| Compound | Symmetry | Method | Result |
|---|---|---|---|
| MgNi$_4$Sb | F$\bar{4}$3m, No. 216 | DFT-r2SCAN | electric field gradient (EFG) V$_{zz}$ at magnesium nuclei 0.00 ×10²¹ V/m²; electric field gradient (EFG) V$_{zz}$ at nickel nuclei -4.60 ×10²¹ V/m²; quadrupole asymmetry parameter for nickel 0.00; magnitude of C$_Q$(Ni) 18.0 MHz; max. NQR freq. (Ni) 9.00 MHz; electric field gradient (EFG) V$_{zz}$ at antimony nuclei 0.00 ×10²¹ V/m² |
| olivine Fe$_2$GeS$_4$ | - | DFT-r2SCAN | electric field gradient (EFG) V$_{zz}$ at germanium nuclei 1.00 ×10²¹ V/m²; quadrupole asymmetry parameter for germanium 0.60; magnitude of C$_Q$(Ge) 4.75 MHz; max. NQR freq. (Ge) 0.768 MHz |
| La$_8$Ge$_5$Sb | I$\bar{4}$, No. 82 | DFT-r2SCAN | electric field gradient (EFG) V$_{zz}$ at antimony nuclei 6.33 ×10²¹ V/m²; quadrupole asymmetry parameter for antimony 0.00; magnitude of C$_Q$(Sb) 83.1 MHz; max. NQR freq. (Sb) 24.9 MHz |
| Ba$_6$SbS$_4$ | Cmcm, No. 63 | r2SCAN+rVV10 | electric field gradient (EFG) V$_{zz}$ at antimony nuclei -13.2 ×10²¹ V/m²; quadrupole asymmetry parameter for antimony 0.43; magnitude of C$_Q$(Sb) 174 MHz; max. NQR freq. (Sb) 50.4 MHz |
| CsBaFe$_3$F$_{12}$ | C2/c, No. 15 | r2SCAN+U | electric field gradient (EFG) V$_{zz}$ at cesium nuclei 3.28 ×10²¹ V/m²; quadrupole asymmetry parameter for cesium 0.51; magnitude of C$_Q$(Cs) 0.272 MHz; max. NQR freq. (Cs) 0.057 MHz; electric field gradient (EFG) V$_{zz}$ at barium nuclei -9.96 ×10²¹ V/m²; quadrupole asymmetry parameter for barium 0.15 |
| Sr$_6$PdAg$_2$ | P2$_1$/c, No. 14 | DFT-r2SCAN | electric field gradient (EFG) V$_{zz}$ at palladium nuclei 1.47 ×10²¹ V/m²; quadrupole asymmetry parameter for palladium 0.81; magnitude of C$_Q$(Pd) 23.5 MHz; max. NQR freq. (Pd) 6.42 MHz; electric field gradient (EFG) V$_{zz}$ at silver nuclei 3.31 ×10²¹ V/m²; quadrupole asymmetry parameter for silver 0.89 |
| N₂H₈PtCl₆ | Fm3̄m, no. 225 | r2SCAN+rVV10 | electric field gradient (EFG) V$_{zz}$ at chlorine nuclei 26.9 ×10²¹ V/m²; quadrupole asymmetry parameter for chlorine 0.00; magnitude of C$_Q$(Cl) 53.1 MHz; max. NQR freq. (Cl) 26.6 MHz |
| CaSn$_3$Te$_4$ | Cmmm, No. 65 | r2SCAN+rVV10 | electric field gradient (EFG) V$_{zz}$ at calcium nuclei -0.055 ×10²¹ V/m²; quadrupole asymmetry parameter for calcium 0.12; magnitude of C$_Q$(Ca) 0.054 MHz; max. NQR freq. (Ca) 0.012 MHz |